DFT results

Task: estimate the DFT-r2SCAN result for the point defect Re_{In} in trigonal InSb in P3m1, no. 156 (1 out of 18).
Answer: substitution energy E_sub 3.6 eV

Task: estimate the DFT-HSE06 result for Ag substituting for Zn in HgZnSe2 in P-4m2 (1 in 8).
Answer: substitution energy E_sub 2.2 eV

Q: What does DFT-PBEsol give for the point defect Ag_{Mo} in trigonal Mo2C in P-31m, no. 162 (1 out of 18)?
A: The substitution energy E_sub is 2.5 eV.

Q: What does DFT-PBEsol give for the point defect Ba_{Sr} in cubic SrPd4Ag in F-43m, no. 216 (1 out of 4)?
A: The substitution energy E_sub is 0.5 eV.

Task: estimate the DFT-PBEsol result for the point defect Cd_{Ag} in orthorhombic CaAgBi in Cmc21, no. 36 (1 out of 8).
Answer: substitution energy E_sub 0.6 eV

Task: estimate the DFT-r2SCAN result for the point defect Nb_{Ta} in tetragonal TaWN in P4/nmm, no. 129 (1 out of 8).
Answer: substitution energy E_sub -0.1 eV

Q: What does DFT (LDA) give for the point defect Hg_{Ga} in hexagonal SrPtGa in P63/mmc, no. 194 (1 out of 8) (remark: doubtful: it includes the strain energy of another functional's geometry)?
A: The substitution energy E_sub is 0.3 eV.

Task: estimate the DFT-PBEsol result for the point defect Zn_{Au} in tetragonal Nb3Au2 in I4/mmm, no. 139 (1 out of 10).
Answer: substitution energy E_sub 0.2 eV

Task: estimate the mBEEF result for Se substituting for S (site 1 of 2) in TaS2H in R3m (1 in 14) (remark: doubtful: it includes the strain energy of another functional's geometry).
Answer: substitution energy E_sub 0.3 eV

Task: estimate the DFT (LDA) result for the point defect S_{As} (site 4 of 7) in monoclinic In8PAs7 in Cm, no. 8 (1 out of 21) (remark: doubtful: it includes the strain energy of another functional's geometry).
Answer: substitution energy E_sub -0.4 eV

Task: estimate the r2SCAN+D3(BJ)-ATM result for the point defect Zn_{Ga} (14-fold site) in cubic ScRuGa3 in Pm-3m, no. 221 (1 out of 18) (remark: doubtful).
Answer: substitution energy E_sub 0.2 eV

Task: estimate the DFT-HSE06 result for the point defect O_{B} in FeB-type TiB (1 out of 16).
Answer: substitution energy E_sub -1.1 eV

Task: estimate the N12 result for the point defect Pb_{Sn} (site 2 of 2) in monoclinic MgSn4Te5 in C2/m, no. 12 (1 out of 12) (remark: doubtful: it includes the strain energy of another functional's geometry).
Answer: substitution energy E_sub -0.1 eV

Q: What does rMS-RPBEl give for the point defect Ru_{V} in cubic VCo3 in Pm-3m, no. 221 (1 out of 8)?
A: The substitution energy E_sub is 2.1 eV.

Q: What does optB88-vdW give for the point defect Se_{S} (site 4 of 4) in trigonal TaSn3S8 in P-3m1, no. 164 (1 out of 24) (remark: doubtful: it includes the strain energy of another functional's geometry)?
A: The substitution energy E_sub is 0.4 eV.

Task: estimate the DFT-HSE06 result for the point defect Se_{S} (4-fold site) in orthorhombic YCuS2 in Pnma, no. 62 (1 out of 16) (remark: doubtful: it includes the strain energy of another functional's geometry).
Answer: substitution energy E_sub 0.4 eV